DFT results

| Crystal | Space group | Functional | Result |
|---|---|---|---|
| In2CrCl2F2 | P-1 | r²SCAN+U+rVV10 | average electron effective mass 0.88 m₀ |
| MnZrF6·5H2O | C2 | r²SCAN+U+rVV10 | theoretical E_gap 4.50 eV |
| Mo2Pt9Zn | P4/mmm | r2SCAN | magnitude of the Zn quadrupole coupling constant 2.48 MHz; highest pure quadrupole resonance frequency of zinc 0.743 MHz |
| Gd2Ag | I4/mmm | r2SCAN | bare plasma frequency ω_pl 3.61 eV; rms Fermi velocity ⟨v_F²⟩^(1/2) 4.44 ×10⁵ m/s; product of electrical resistivity ρ and carrier mean free path λ 17.9 ×10⁻¹⁶ Ω m²; plasma frequency along the direction where it is lowest 2.59 eV; maximum plasma frequency 4.02 eV; ρλ along the most favorable axis 14.8 ×10⁻¹⁶ Ω m² |